Simulation summary

formula & case & functional & remark & C-13 Fermi-contact coupling constant of the atom with the highest spin density, charge state 0 [MHz] \\
\hline
C on O's site with added H near the interface of amorphous Al2O3 on amorphous InGaZn4O7 & 0.3 Å into the amorphous Al2O3 from interface 1 & hybrid DFT (HSE06) & one site in one model; this method missed its lab check & 61.7 \\